At the LAK ΔSCF on r2SCAN geometries level, a Ga atom (neighbours O at 1.83, 1.85, 1.86 and 2.01 Å; nearest metal Zn at 3.15 Å; 3.86 Å from the defect) at an O vacancy (charge +2; the missing O was bonded to 1 Ga and 2 Zn; nearest metals Ga at 1.9 Å, Zn at 2.6 Å, Zn at 3.0 Å, Ga at 3.0 Å and Zn at 3.6 Å) in amorphous GaZnO_x (Ga/Zn = 1/2) (remark: not checked against measurements; a learned potential made the glass; without the cell's charged background, about 0.2 eV higher per unit of positive charge) shows a Ga 2p chemical shift in binding energy, referenced to the average of all Ga sites in the defect-free film of -0.33 eV.
According to r2SCAN ΔSCF, a Ga atom (neighbours O at 1.82, 1.86 and 1.92 Å; H at 1.57 Å; nearest metal Ga at 3.06 Å; 1.57 Å from the defect) at an O vacancy holding one H (charge -1; as H on metal; the missing O was bonded to 1 In and 2 Ga; nearest metals Ga at 1.8 Å, In at 2.1 Å, Ga at 2.4 Å, In at 3.0 Å and Ga at 3.6 Å) in amorphous InGaO_x (In/Ga = 1/2) (remark: not checked against measurements; a learned potential made the glass; it may ionize in a larger cell; metals trap two of the electrons, and in HSE06 such forms are almost never as stable as charge +1; without the cell's charged background, about 0.2 eV higher per unit of positive charge) has a Ga 2p chemical shift in binding energy, referenced to the average of all Ga sites in the defect-free film of -0.20 eV.
At the HSE06 ΔSCF on r2SCAN geometries level, a Ga atom (neighbours O at 1.82, 1.83, 1.86 and 1.88 Å; nearest metal Ga at 2.78 Å) in amorphous InGaO_x (In/Ga = 1/1) (defect-free, quenched sample 7) (remark: not checked against measurements; a learned potential made the glass) shows a Ga 2p chemical shift in binding energy, referenced to the average of all Ga sites in the defect-free film of -0.04 eV.
According to PBEsol ΔSCF on HSE06 geometries, a Ga atom (bonded to 4 O at 1.82 to 1.90 Å; 3.4 Å from the defect's centre; 1.2 Å into the amorphous InGaZnO4 from the interface) at an O vacancy with added H (charge +3; 0.4 Å into the amorphous InGaZnO4 from the interface) in a stack of amorphous Al₂O₃/amorphous InGaZnO₄ heterostructure (remark: atoms' shifts narrowly missed their lab check; one small model of the interface; includes a wider rearrangement of the stack; an unsure alignment; atoms move off their sites; the passivant doesn't stay bonded at the defect) has a core-level shift (CLS) of Ga 2p from its mean binding energy inside the pristine (defect-free) amorphous InGaZnO₄ of 0.93 eV, an initial-state contribution to the Ga 2p core-level shift relative to the mean line position inside defect-free amorphous InGaZnO₄ of 0.90 eV and a final-state shift ΔE_FS(Ga 2p) vs. the mean line inside a-InGaZnO₄ without the defect of 0.03 eV.
At the HSE06 ΔSCF on r2SCAN geometries level, a Ga–Sb defect pair (Ga(Ge)–Sb(Ge)) in rutile GeO₂ (charge 0, atom: Ga with 6 O at 1.90 to 1.97 Å, part of the defect) (remark: such values missed their lab check, which had only other elements) shows a Ga 2p core-level binding energy shift relative to substitutional Ga on the Ge site in charge state -1 of 0.43 eV.
At the HSE06 ΔSCF on r2SCAN geometries level, a Si–vacancy defect pair (Si(Ga)–Va(P)) in GaP (charge 0, atom: Ga with 3 P at 2.40 to 2.55 Å and 1 Ga at 2.77 Å, 1.9 Å from the defect) (remark: such values missed their lab check, which had only other elements; one k-point can split like atoms by about 0.3 eV) shows a Ga 2p core-level binding energy shift from the defect-free crystal of -0.28 eV.
At the PBEsol ΔSCF on r2SCAN geometries level, a Cl–Ga defect pair (Cl(O)–Ga(Zr)) in m-ZrO₂ (charge 0, on the O site with 3 Zr at 2.05 to 2.16 Å, atom: Ga with 5 O at 1.89 to 2.10 Å and 1 Cl at 2.31 Å, part of the defect) (remark: such values missed their lab check, which had only other elements) shows a Ga 2p core-level binding energy shift relative to substitutional Ga on the Zr site in charge state -1 of 0.25 eV.
According to LAK ΔSCF on r2SCAN geometries, a Ga atom (neighbours O at 1.84, 1.84 and 1.85 Å; H at 1.63 Å; nearest metal In at 3.04 Å; 1.63 Å from the defect) at an O vacancy holding one H (charge +1; as H on metal; the missing O was bonded to 1 In, 2 Ga and 1 Zn; nearest metals Ga at 1.9 Å, In at 2.4 Å, Zn at 2.5 Å, Ga at 2.6 Å and Ga at 3.5 Å) in amorphous multicomponent oxide with In, Ga and Zn cations in a mole ratio of 3:2:1 (remark: not checked against measurements; a learned potential made the glass; without the cell's charged background, about 0.2 eV higher per unit of positive charge) has a Ga 2p chemical shift in binding energy, referenced to the average of all Ga sites in the defect-free film of 0.36 eV.
According to HSE06 ΔSCF, a Ga atom (bonded to 2 N at 1.92 to 1.95 Å and 2 O at 1.93 to 1.97 Å; 1.8 Å from the defect's centre; 0.9 Å into the GaN from the interface at the Ga face (0001) of GaN) at an N vacancy (charge +3; 1.5 Å into the GaN from the interface at the Ga face (0001) of GaN) in a stack of Al₂O₃/GaN(0001) interface (remark: atoms' shifts narrowly missed their lab check; one small model of the interface; the glass has partly ordered; includes a wider rearrangement of the stack; atoms move off their sites) has a Ga 2p core-level shift relative to the mean binding energy inside defect-free GaN of 1.96 eV.
At the HSE06 ΔSCF on r2SCAN geometries level, an Au atom occupying a Ga lattice site in CuAu-I ordered In₀.₅Ga₀.₅As (P-4m2) (In and Ga in alternate (001) planes (the real alloy is mostly random), charge 0, atom: Ga with 4 As at 2.43 to 2.49 Å, 4.3 Å from the defect) (remark: such values missed their lab check, which had only other elements; one k-point can split like atoms by about 0.3 eV) shows a Ga 2p core-level binding energy shift from the defect-free crystal of -0.16 eV.
According to HSE06 ΔSCF on r2SCAN geometries, a Ga atom (neighbours O at 1.82, 1.84, 1.85 and 1.88 Å; nearest metal Zn at 2.84 Å; 3.35 Å from the defect) at an O vacancy (charge +2; the missing O was bonded to 1 Ga and 3 Zn; nearest metals Zn at 2.2 Å, Ga at 2.3 Å, Zn at 2.5 Å, Zn at 2.6 Å and Ga at 3.1 Å) in amorphous multicomponent oxide with In, Ga and Zn cations in a mole ratio of 1:3:6 (remark: not checked against measurements; a learned potential made the glass; includes a lasting rearrangement of the glass; without the cell's charged background, about 0.2 eV higher per unit of positive charge) has a Ga 2p chemical shift in binding energy, referenced to the average of all Ga sites in the defect-free film of -0.12 eV.
According to HSE06 ΔSCF on r2SCAN geometries, a Ga atom (neighbours O at 1.86, 1.90 and 1.93 Å; H at 1.54 Å; nearest metal Ga at 3.21 Å; 1.54 Å from the defect) at interstitial H (charge -1; as H on metal; nearest metals Ga at 1.5 Å, Ga at 2.6 Å, Ga at 2.8 Å, Ga at 3.4 Å and Zn at 3.4 Å) in amorphous multicomponent oxide with In, Ga and Zn cations in a mole ratio of 1:2:1 (remark: not checked against measurements; a learned potential made the glass; usually not the lowest form at this charge; includes a lasting rearrangement of the glass; without the cell's charged background, about 0.2 eV higher per unit of positive charge) has a Ga 2p chemical shift in binding energy, referenced to the average of all Ga sites in the defect-free film of -0.14 eV.
At the r2SCAN ΔSCF on HSE06 geometries level, a Ga atom (bonded to 4 N at 1.90 to 1.98 Å; 1.9 Å from the defect's centre; 1.6 Å into the GaN from the interface at the N face (000-1) of GaN) at an N dangling bond (backed by three Ga) (charge -1; 0.9 Å into the GaN from the interface at the N face (000-1) of GaN) in a stack of HfO₂/GaN(0001) interface (remark: atoms' shifts narrowly missed their lab check; one small model of the interface) shows a Ga 2p core-level shift relative to the mean binding energy inside defect-free GaN of -0.66 eV.
At the r2SCAN ΔSCF level, an In–vacancy defect pair (In(Ga)–Va(N)) in GaN (charge +3, atom: Ga with 3 N at 1.87 to 1.88 Å, 2.3 Å from the defect) (remark: such values missed their lab check, which had only other elements) shows a Ga 2p core-level binding energy shift from the defect-free crystal of 1.94 eV, a Ga 2p initial-state CLS vs. defect-free bulk of 2.09 eV and a core-hole screening component of the gallium 2p XPS chemical shift vs. the defect-free crystal of -0.15 eV.
According to HSE06 ΔSCF on r2SCAN geometries, a Ga atom (neighbours O at 1.79, 1.83, 1.83 and 1.87 Å; nearest metal Zn at 3.07 Å) in amorphous multicomponent oxide with In, Ga and Zn cations in a mole ratio of 5:1:3 (defect-free, quenched sample 5) (remark: not checked against measurements; a learned potential made the glass) has a Ga 2p chemical shift in binding energy, referenced to the average of all Ga sites in the defect-free film of -0.41 eV.
At the r2SCAN ΔSCF level, a Ga atom (neighbours O at 1.82, 1.86 and 1.87 Å; H at 1.59 Å; nearest metal Zn at 3.11 Å; 1.59 Å from the defect) at interstitial H (charge -1; as H on metal; nearest metals Ga at 1.6 Å, Zn at 1.8 Å, Ga at 2.8 Å, Ga at 2.9 Å and In at 3.1 Å) in amorphous multicomponent oxide with In, Ga and Zn cations in a mole ratio of 1:4:1 (remark: not checked against measurements; a learned potential made the glass; usually not the lowest form at this charge; includes a lasting rearrangement of the glass; without the cell's charged background, about 0.2 eV higher per unit of positive charge) shows a Ga 2p chemical shift in binding energy, referenced to the average of all Ga sites in the defect-free film of -0.45 eV.
According to r2SCAN ΔSCF, a Ga atom (with a share of the trapped electrons; neighbours O at 1.86, 1.88 and 1.96 Å; nearest metal Zn at 2.46 Å; 1.83 Å from the defect) at an O vacancy holding one H (charge -1; as H on metal; the missing O was bonded to 1 Ga and 2 Zn; nearest metals Zn at 1.4 Å, Ga at 1.8 Å, Zn at 2.0 Å, Zn at 3.4 Å and In at 3.6 Å) in amorphous multicomponent oxide with In, Ga and Zn cations in a mole ratio of 1:1:4 (remark: not checked against measurements; a learned potential made the glass; it may ionize in a larger cell; metals trap two of the electrons, and in HSE06 such forms are almost never as stable as charge +1; without the cell's charged background, about 0.2 eV higher per unit of positive charge) has a Ga 2p chemical shift in binding energy, referenced to the average of all Ga sites in the defect-free film of -1.26 eV.
According to HSE06 ΔSCF on r2SCAN geometries, a Ga atom (with a share of the trapped electrons; neighbours O at 1.87, 1.98 and 2.02 Å; nearest metal Ga at 2.55 Å; 1.49 Å from the defect) at an O vacancy (charge 0; the missing O was bonded to 3 Ga; nearest metals Ga at 1.5 Å, Ga at 1.7 Å, Ga at 2.9 Å, Ga at 3.0 Å and Zn at 3.5 Å) in amorphous Ga-Zn oxide (Ga:Zn = 5:1) (remark: not checked against measurements; a learned potential made the glass) has a Ga 2p chemical shift in binding energy, referenced to the average of all Ga sites in the defect-free film of -0.27 eV.
At the r2SCAN ΔSCF level, a Ga atom (with a share of the trapped electrons; neighbours O at 1.85, 1.87 and 1.90 Å; nearest metal In at 2.80 Å; 1.52 Å from the defect) at an O vacancy with one H 2.1 Å away (charge -1; as H on metal; the missing O was bonded to 2 In and 1 Ga; the metals nearest to the vacant site are Ga at 1.5 Å, In at 1.7 Å, In at 2.3 Å, Ga at 3.8 Å and In at 3.9 Å) in amorphous multicomponent oxide with In, Ga and Zn cations in a mole ratio of 2:1:1 (remark: not checked against measurements; a learned potential made the glass; metals trap two of the electrons, and in HSE06 such forms are almost never as stable as charge +1; without the cell's charged background, about 0.2 eV higher per unit of positive charge) shows a Ga 2p chemical shift in binding energy, referenced to the average of all Ga sites in the defect-free film of -0.29 eV.
At the HSE06 ΔSCF on r2SCAN geometries level, a Ga–Ga defect pair (Ga(As)–Ga(As)) in GaAs (charge -2, atom: Ga with 4 Ga at 2.37 to 2.50 Å, part of the defect) (remark: such values missed their lab check, which had only other elements; one k-point can split like atoms by about 0.3 eV; less sure, as charge may have moved towards the hole) shows a Ga 2p core-level binding energy shift from the defect-free crystal of -1.65 eV.
According to PBEsol ΔSCF on HSE06 geometries, a Ga atom (bonded to 3 O at 1.83 to 1.90 Å and 1 N at 1.91 Å; bonded to the added N; 0.4 Å into the amorphous In3GaZn2O8 from the interface) at an O vacancy with added NH (charge 0; 1.1 Å into the amorphous In3GaZn2O8 from the interface) in a stack of amorphous Al₂O₃/amorphous In₃GaZn₂O₈ heterostructure (remark: atoms' shifts narrowly missed their lab check; one small model of the interface) has a core-level shift (CLS) of Ga 2p from its mean binding energy inside the pristine (defect-free) amorphous In₃GaZn₂O₈ of -0.24 eV, an initial-state contribution to the Ga 2p core-level shift relative to the mean line position inside defect-free amorphous In₃GaZn₂O₈ of -0.29 eV and a final-state shift ΔE_FS(Ga 2p) vs. the mean line inside a-In₃GaZn₂O₈ without the defect of 0.05 eV.
According to r2SCAN ΔSCF, a Ga atom (neighbours O at 1.83, 1.84, 1.89 and 1.90 Å; nearest metal Zn at 2.78 Å; 2.92 Å from the defect) at an O vacancy (charge +2; the missing O was bonded to 1 Ga and 2 Zn; nearest metals Zn at 1.8 Å, Zn at 1.8 Å, Ga at 2.9 Å, Zn at 3.1 Å and Zn at 3.5 Å) in amorphous GaZnO_x (Ga/Zn = 1/5) (remark: not checked against measurements; a learned potential made the glass; without the cell's charged background, about 0.2 eV higher per unit of positive charge) has a Ga 2p chemical shift in binding energy, referenced to the average of all Ga sites in the defect-free film of 0.58 eV.
At the LAK ΔSCF on r2SCAN geometries level, a Ga atom (with a share of the trapped electrons; neighbours O at 1.94, 1.95 and 1.95 Å; nearest metal Zn at 2.35 Å; 2.52 Å from the defect) at interstitial H (charge -1; as a hydroxyl; nearest metals Ga at 2.5 Å, Zn at 2.6 Å, Zn at 2.7 Å, Ga at 2.7 Å and Ga at 3.6 Å) in amorphous Ga-Zn oxide (Ga:Zn = 1:1) (remark: not checked against measurements; a learned potential made the glass; metals trap two of the electrons; includes a lasting rearrangement of the glass; without the cell's charged background, about 0.2 eV higher per unit of positive charge) shows a Ga 2p chemical shift in binding energy, referenced to the average of all Ga sites in the defect-free film of -0.09 eV.
According to r2SCAN ΔSCF on HSE06 geometries, a Ga atom (bonded to 5 O at 1.90 to 2.04 Å; 2.2 Å from the defect's centre; 2.3 Å into the β-Ga2O3 from the interface) at an O vacancy (charge +2; 0.8 Å into the β-Ga2O3 from the interface) in a stack of amorphous Al2O3 on β-Ga2O3(-201) (remark: atoms' shifts narrowly missed their lab check; one small model of the interface; the glass has partly ordered; includes a wider rearrangement of the stack) has a Ga 2p BE shift vs. the same atom without the defect of 0.89 eV.
At the r2SCAN ΔSCF on HSE06 geometries level, a Ga atom (bonded to 1 H at 1.86 Å and 4 N at 1.97 to 2.02 Å; bonded to the added H; 5.8 Å into the Al0.25Ga0.75N from the interface at the metal face (0001) of Al0.25Ga0.75N) at interstitial H (charge -1; 5.1 Å into the Al0.25Ga0.75N from the interface at the metal face (0001) of Al0.25Ga0.75N) in a stack of Si3N4 on the polar faces of Al0.25Ga0.75N (remark: atoms' shifts narrowly missed their lab check; one small model of the interface) shows a Ga 2p core-level shift relative to the mean binding energy inside defect-free Al₀.₂₅Ga₀.₇₅N of -0.71 eV.
At the HSE06 ΔSCF on r2SCAN geometries level, a Ga atom (neighbours O at 1.83, 1.86, 2.08 and 2.11 Å; H at 1.54 Å; nearest metal In at 3.20 Å; 1.54 Å from the defect) at an O vacancy holding two H (charge 0; as two H on metals; the missing O was bonded to 1 In and 2 Ga; nearest metals Ga at 1.9 Å, Ga at 2.0 Å, In at 2.5 Å, In at 3.1 Å and In at 3.3 Å) in amorphous InGaO_x (In/Ga = 2/1) (remark: not checked against measurements; a learned potential made the glass) shows a Ga 2p chemical shift in binding energy, referenced to the average of all Ga sites in the defect-free film of -0.42 eV.
According to HSE06 ΔSCF on r2SCAN geometries, a Ga atom (with a share of the trapped electrons; neighbours O at 1.97, 2.00, 2.08 and 2.10 Å; nearest metal Ga at 2.52 Å; 1.55 Å from the defect) at an O vacancy with one H 2.2 Å away (charge -1; as H on metal; the missing O was bonded to 3 Ga; the metals nearest to the vacant site are Ga at 1.5 Å, Ga at 1.6 Å, Ga at 2.2 Å, In at 3.2 Å and Ga at 3.4 Å) in amorphous InGaO_x (In/Ga = 1/5) (remark: not checked against measurements; a learned potential made the glass; metals trap two of the electrons, and in HSE06 such forms are almost never as stable as charge +1; without the cell's charged background, about 0.2 eV higher per unit of positive charge) has a Ga 2p chemical shift in binding energy, referenced to the average of all Ga sites in the defect-free film of -0.23 eV.
According to PBEsol ΔSCF on r2SCAN geometries, Ga on Ge's site next to S on Ge's site in diamond-cubic Ge (Fd-3m) (at the measured lattice, charge +1, atom: Ga with 3 Ge at 2.42 Å and 1 S at 2.60 Å, part of the defect) (remark: such values missed their lab check, which had only other elements; one k-point can split like atoms by about 0.3 eV; less sure, as charge may have moved towards the hole) has a Ga 2p core-level binding energy shift relative to substitutional Ga on the Ge site in charge state -1 of 0.92 eV.
At the r2SCAN ΔSCF on HSE06 geometries level, a Ga atom (bonded to 4 N at 1.95 to 1.96 Å; 3.4 Å from the defect's centre; 4.2 Å into the Al0.25Ga0.75N from the interface at the Ga face (0001) of GaN) (the lower in binding energy of 2 such) at interstitial H (charge +1; 5.3 Å into the Al0.25Ga0.75N from the interface at the Ga face (0001) of GaN) in a stack of pseudomorphic Al₀.₂₅Ga₀.₇₅N/GaN(0001) (remark: atoms' shifts narrowly missed their lab check; one small model of the interface; the alloy is an ordered stand-in) shows a Ga 2p BE shift vs. the same atom without the defect of 0.30 eV.
According to HSE06 ΔSCF on r2SCAN geometries, a Ga atom (with a share of the trapped electrons; neighbours O at 1.87, 1.87 and 1.88 Å; nearest metal In at 2.66 Å; 1.64 Å from the defect) at an O vacancy (charge 0; the missing O was bonded to 2 In and 2 Ga; nearest metals Ga at 1.6 Å, In at 1.8 Å, In at 2.5 Å, Ga at 2.8 Å and Zn at 2.9 Å) in amorphous multicomponent oxide with In, Ga and Zn cations in a mole ratio of 2:3:1 (remark: not checked against measurements; a learned potential made the glass) has a Ga 2p chemical shift in binding energy, referenced to the average of all Ga sites in the defect-free film of -0.24 eV.
According to HSE06 ΔSCF on r2SCAN geometries, a Ga–H defect pair (Ga(Mg)–Hᵢ) in MgO (charge 0, atom: Ga with 1 H at 1.46 Å and 3 O at 1.93 Å, part of the defect) (remark: such values missed their lab check, which had only other elements) has a Ga 2p core-level binding energy shift relative to substitutional Ga on the Mg site in charge state +1 of -0.91 eV.
At the LAK ΔSCF on r2SCAN geometries level, a Ga atom (with a share of the trapped electrons; neighbours O at 1.86, 1.86 and 1.97 Å; nearest metal Ga at 2.57 Å; 1.44 Å from the defect) at an O vacancy (charge 0; the missing O was bonded to 2 Ga and 1 Zn; nearest metals Ga at 1.4 Å, Zn at 1.7 Å, Ga at 1.8 Å, Zn at 3.3 Å and Ga at 3.5 Å) in amorphous GaZnO_x (Ga/Zn = 2/1) (remark: not checked against measurements; a learned potential made the glass) shows a Ga 2p chemical shift in binding energy, referenced to the average of all Ga sites in the defect-free film of -0.32 eV.